DFT results

1. alpha-SnO (P4/nmm), Ga on Sn's site next to Ga on Sn's site: HSE net spin moment (charge +2) 0 μB, net spin moment (charge 0) 0 μB, net spin moment (charge -2) 0 μB
2. diamond cubic Si, pair made of a Ga substitutional and the F interstitial: r²SCAN binding energy (positive if they attract) (Ga_Si(-1) + F_i(+1) → Ga_Si–F_i(0)) 0.85 eV
3. BiMgO3(001) surface (P2_1/c), outermost layer MgO, subsurface MgO, from the bulk band edges: HSE electron affinity 4.25 eV
4. La4O4Se3 (Amm2), neutral vacant O site, site 2b at 0.5 0 0.61, O-rich: r²SCAN defect formation energy 6.37 eV
5. monoclinic SiAs (C2/m), self-localized electron: r2SCAN+rVV10 (remark: no self-trapped carrier was found) trapping energy 0.00 eV
6. CrVS4(0001) surface (P-6m2), outermost layer S, subsurface V and, on the other side, outermost layer S, subsurface Cr: r2SCAN+rVV10 mean surface energy 0.18 J/m², cleavage energy 23.0 meV/Å², mean tensile surface stress averaged over directions 0.0 N/m
7. ZnO (P6_3mc), Cu substitutional on Zn, site 2b at 1/3 2/3 0.83: HSE transition level above valence band (+1/0) 0.09 eV, transition level below conduction band (+1/0) 2.35 eV
8. Bi2AsS2(20-3) surface (C2/m), outermost layer S, subsurface S and As: r2SCAN+rVV10 outer atoms move out from slab middle (S) -0.02 Å
9. Cd4BeSe5 (I-4), native Be interstitial, in the growth that favours it most: r2SCAN+rVV10 with HSE06 band edges (remark: further charges may be stable) formation energy with Fermi level in mid gap 1.09 eV
10. CdZnSe2 (R3m), N substitutional on Se, site 3a at 0 0 0.62: HSE transition level above valence band (0/-1) 0.09 eV, transition level below conduction band (0/-1) 1.64 eV
11. La2Se2S(100) surface (Cmc2_1), outermost layer La2Se2S, subsurface La2Se2S, from the bulk band edges: r2SCAN+rVV10 ionization potential 4.20 eV
12. rock-salt MgO, pair made of a N substitutional on O and a Sc substitutional on Mg: r²SCAN transition level above valence band (+2/+1) -0.21 eV, transition level above valence band (+1/0) 0.81 eV